DFT results

At the RPBE//rev-vdW-DF2 level, CH3O on the Sc/Si-terminated ScSi(010) surface (c < a < b setting) (remark: the same calculation in rev-vdW-DF2 missed its lab check) shows a ΔEf (vs. CH4(g), H2O(g), H2(g)) of -0.10 eV.